{"compound": "SnAg", "space_group": "R-3m", "method": "PBE+D3(BJ)", "ΔHf [eV/atom]": 0.0}
{"compound": "HfVO4", "space_group": "I-4m2", "method": "PBE+U", "theoretical bandgap energy [eV]": 0.0}
{"compound": "In3NPAs", "space_group": "P3m1", "method": "r2SCAN", "remark": "doubtful: it includes the strain energy of another functional's geometry", "ΔHf [eV/atom]": -0.1}
{"compound": "Ti2SrBaO6", "space_group": "P4mm", "system": "superlattice with a 1 + 1 repeat", "method": "PBE", "remark": "doubtful", "directional harmonic mean hole mass ⟨1/mh*⟩⁻¹ [m0]": 1.284}